According to optPBE-vdW, neutral V_O (site 8 of 8) in Cd4Sn5GeO16 (P-1) (26-atom supercell, elemental reference states) (remark: doubtful: it includes the strain energy of another functional's geometry) has a formation energy of 2.73 eV. At the PBEsol level, neutral H_i in ZrV4Ru5 (P4/mmm) (40-atom supercell, elemental reference states) shows a formation energy of -0.51 eV. At the r²SCAN level, neutral V_Co (next to 10 Co and 2 Cu) in Co8Cu (I4/mmm) (Cu-rich environment, 27 atoms per supercell) shows a formation energy of 1.68 eV. At the LDA level, neutral V_Al in InGaAlN3 (P3m1) (24-atom supercell, elemental reference states) (remark: doubtful: it includes the strain energy of another functional's geometry) shows a formation energy of 8.97 eV. At the PET-OMat-S (machine-learned potential) level, neutral C_i in ScMnGe (P31m) (27-atom supercell, elemental reference states) shows a formation energy of 0.25 eV. At the PBEsol level, neutral V_Pt (5-fold site) in BaPt2Ga2 (P4/nmm) (30-atom supercell, elemental reference states) shows a formation energy of 2.05 eV. At the rVV10 level, neutral Ge_Si (site 3 of 3) in SnGe12Si3 (Pm) (32-atom supercell, elemental reference states) (remark: doubtful: it includes the strain energy of another functional's geometry) shows a formation energy of 0.04 eV. According to HSE06, neutral Pt_Rh in Rh2PtIn (P4/mmm) (32-atom supercell, elemental reference states) (remark: doubtful: it includes the strain energy of another functional's geometry) has a formation energy of -0.25 eV. At the PBEsol level, neutral V_Se (site 6 of 8) in Cd7HgSe8 (P3m1) (48-atom supercell, elemental reference states) shows a formation energy of 2.75 eV. According to PBEsol, a neutral Si-on-Cu antisite in ZrTiCu2Si4 (P4mm) (32-atom cell, from the pure elements) has a formation energy of -0.24 eV. According to PBEsol, neutral B_i in SrRhSn (P4/nmm) (24-atom supercell, elemental reference states) has a formation energy of 0.76 eV. At the PET-MAD-S 1.6 (machine-learned potential) level, a neutral S vacancy (site 1 of 2) in Y6BiAs2S3 (P-1) (36-atom cell, from the pure elements) shows a formation energy of 4.50 eV. At the MACE-MPA-0 (machine-learned potential) level, neutral V_S (site 1 of 4) in W2S2SeTe (P3m1) (36-atom supercell, elemental reference states) (remark: doubtful: it includes the strain energy of another functional's geometry) shows a formation energy of 3.04 eV. According to HSE06, neutral V_Ca in Ca2CuN2 (I4/mmm) (25-atom supercell, elemental reference states) (remark: doubtful: it includes the strain energy of another functional's geometry) has a formation energy of 6.24 eV. At the HSE06 level, neutral H_i in V6IrAl (Pm-3) (32-atom supercell, elemental reference states) (remark: doubtful: it includes the strain energy of another functional's geometry) shows a formation energy of -0.28 eV. According to rev-vdW-DF2, neutral V_Zn (site 4 of 4) in Zn4STe3 (R3m) (32-atom supercell, elemental reference states) (remark: doubtful: it includes the strain energy of another functional's geometry) has a formation energy of 1.87 eV. At the r²SCAN level, neutral V_Ta (site 1 of 2) in Ta2NbWSi8 (P2/m) (24-atom supercell, elemental reference states) shows a formation energy of 4.58 eV. According to SevenNet-0 (machine-learned potential), a neutral Sr vacancy (8-fold site) in Sr2Au2Al (C2/m) (30-atom cell, from the pure elements) has a formation energy of 1.45 eV. At the OFR2 level, neutral H_i in RbBeF3 (P212121) (40-atom supercell, elemental reference states) (remark: doubtful: it includes the strain energy of another functional's geometry) shows a formation energy of 2.27 eV. According to PBEsol, neutral Al_Fe in FeAl2B2 (P4/mbm) (40-atom supercell, elemental reference states) has a formation energy of 2.02 eV. At the HSE06 level, neutral V_Cu (site 2 of 2) in NbCu2 (P63/mmc) (Cu-rich environment, 36 atoms per supercell) (remark: doubtful: it includes the strain energy of another functional's geometry) shows a formation energy of 1.49 eV. At the HSE06 level, neutral V_Ba in Ba2SrHf2O7 (I4/mmm) (24-atom supercell, elemental reference states) (remark: doubtful: it includes the strain energy of another functional's geometry) shows a formation energy of 9.66 eV. At the LDA level, neutral Sn_Si in SnGeSi2O8 (P-4) (24-atom supercell, elemental reference states) (remark: doubtful: it includes the strain energy of another functional's geometry) shows a formation energy of 4.80 eV. According to vdW-DF-cx, neutral V_Co (next to 12 Co) in Co4Cu (I4/mmm) (Cu-rich environment, 25 atoms per supercell) (remark: doubtful: it includes the strain energy of another functional's geometry) has a formation energy of 2.30 eV. According to r²SCAN, neutral V_Rh in CaMg2Rh (Pnma) (32-atom supercell, elemental reference states) has a formation energy of 1.72 eV. At the r²SCAN level, a neutral Zn vacancy in Ti3ZnC2 (P63/mmc) (48-atom cell, from the pure elements) shows a formation energy of 1.84 eV. According to r²SCAN, neutral Nb_Zr in Hf2ZrNbN4 (Pmm2) (32-atom supercell, elemental reference states) has a formation energy of 1.47 eV. At the r²SCAN level, a neutral Pt vacancy in FePt (Pmma) (32-atom cell, Fe-rich) shows a formation energy of 1.58 eV. At the HSE06 level, a neutral In vacancy (site 2 of 5) in In8N3As5 (Pmm2) (32-atom cell, from the pure elements) (remark: doubtful: it includes the strain energy of another functional's geometry) shows a formation energy of 3.85 eV. At the MS-B86bl level, neutral V_Se (site 5 of 5) in CdZn5SSe5 (P3m1) (36-atom supercell, elemental reference states) (remark: doubtful: it includes the strain energy of another functional's geometry) shows a formation energy of 3.10 eV. According to SOGGA, neutral V_O (site 1 of 8) in HfNb2TiO8 (Pm) (24-atom supercell, elemental reference states) (remark: doubtful: it includes the strain energy of another functional's geometry) has a formation energy of 5.80 eV. According to HSE06, neutral V_Cu in Y2Ni4CuP3 (P-4m2) (40-atom supercell, elemental reference states) (remark: doubtful: it includes the strain energy of another functional's geometry) has a formation energy of -0.61 eV.